Computed values

With DFT (PBEsol), we obtain for PtAg2Au2 [P2/m] (1 + 1 superlattice) a formation energy from the elements of -0.04 eV atom⁻¹. With PET-OMat-S (machine-learned potential), we obtain for B<sub>2</sub>NAs [R3m, no. 160] a formation energy from the elements of 0.13 eV atom⁻¹. With PET-OMat-S (machine-learned potential), we obtain for Co<sub>2</sub>Mn<sub>2</sub>SbAs [P-4m2, no. 115] (m/n superlattice, m = 2, n = 2) a formation energy from the elements of -0.15 eV atom⁻¹. With SevenNet-l3i5 (machine-learned potential), we obtain for SnAlZnNa<sub>6</sub> [Cm, no. 8] (m/n superlattice, m = 1, n = 1) a formation energy from the elements of -0.05 eV atom⁻¹.